Relaxed structures from a DFT study of the aqueous cleavage of the Al-O bond of AlF2(H2O)-OAl(OH)2(H2O) (a cluster model of Al2O3) by HF; 3 further explicit waters

They can include metastable forms and fragments. Learned potentials proposed many of the starting structures.

An intermediate (2 Al, 3 F, 13 H and 8 O atoms, singlet), relaxed in B3LYP-D4 in a continuum of water:
26
pbc="F F F"
O 0.451 -1.6 1.373
Al 1.251 -0.003 1.329
O 2.567 0.466 2.391
O 2.479 -0.666 -0.094
O 0.51 1.008 0
Al -0.348 0.538 -1.643
O -0.8 -1.279 -0.895
F -0.005 2.089 -2.411
F -1.955 1.054 -1.044
F 1.159 -0.238 -2.266
O -1.264 -0.152 -3.288
O -0.014 0.854 2.561
O -2.438 0.813 1.561
H -0.187 -1.732 2.087
H 3.459 0.238 2.099
H 2.818 -1.569 0.005
H 2.083 -0.595 -1.008
H -0.555 -2.003 -1.491
H -0.374 -1.502 -0.004
H -0.755 -0.116 -4.114
H -2.126 0.251 -3.484
H 0.179 1.867 0.302
H 0.014 0.613 3.5
H -0.976 0.822 2.257
H -2.883 -0.038 1.694
H -2.289 0.88 0.584

The products' complex (2 Al, 3 F, 13 H and 8 O atoms, singlet), relaxed in B3LYP-D4 in a continuum of water:
26
pbc="F F F"
O -1.031 1.065 -1.295
Al -0.987 -0.659 -1.756
O -2.242 -1.494 -2.669
O -1.808 -1.072 -0.018
O 0.509 -1.513 -1.274
Al 0.965 0.521 2.123
O 1.493 -0.993 1.025
F 2.597 1.192 2.221
F 1.123 -0.486 3.567
F -0.798 0.181 1.949
O 0.758 1.587 0.496
O -0.225 -0.149 -3.574
O 0.363 2.123 3.2
H -0.919 1.71 -2.006
H -2.942 -1.916 -2.154
H -1.869 -2.012 0.212
H -1.418 -0.604 0.78
H 1.519 -1.833 1.508
H 1.092 -1.192 0.099
H 0.049 1.387 -0.21
H 1.579 1.811 0.035
H 1.218 -1.56 -1.929
H 0.655 0.263 -3.6
H -0.216 -0.846 -4.251
H -0.473 2.024 3.683
H 1.009 2.463 3.84

The reactants' complex (2 Al, 3 F, 13 H and 8 O atoms, singlet), relaxed in B3LYP-D4 in a continuum of water:
26
pbc="F F F"
O 0.165 -2.656 -0.989
Al -1.057 -1.736 -0.146
O 0.983 1.883 1.443
O -2.135 -2.708 0.794
O -0.08 -0.581 0.813
Al 1.686 0.202 0.712
O -2.013 -0.725 -1.326
F 3.272 0.898 0.38
F 2.046 -0.327 2.355
F -1.231 1.504 -1.724
O -1.305 2.819 0.554
O 2.292 -1.483 -0.097
O 1.157 0.841 -1.066
H 0.039 -2.934 -1.906
H 0.091 2.237 1.133
H 0.233 1.131 -1.326
H -2.894 -2.291 1.225
H -1.72 0.284 -1.53
H -2.977 -0.811 -1.385
H -2.057 2.505 1.079
H -1.383 2.356 -0.32
H -0.47 -0.364 1.674
H 3.025 -1.384 -0.724
H 1.571 -2.021 -0.556
H 1.786 1.451 -1.478
H 0.976 1.911 2.412
